| crystal | space group | method | result |
|---|---|---|---|
| cubic Sc2C | Fd-3m, cubic | r2SCAN meta-GGA | mean Bader charge (Sc) 1.46 e; mean Bader charge (C) -2.31 e |
| Sr3Ni6Sb4P2 | Immm | r2SCAN meta-GGA | colour CIELAB (L*) 73; colour CIELAB (a*) 0.00; colour CIELAB (b*) 9; colour CIELAB (C*) 9 |